First-principles data

K$_{4}$Na$_{4}$AsPCl$_{2}$ [Pm, #6], neutral Na vacancy (V$_{Na}$) (next to 3 Cl and 1 P), 24-site supercell, all Δμ = 0 relative to the elemental phases by PET-OMat-S (machine-learned potential) => E$_{f}$ 0.39 eV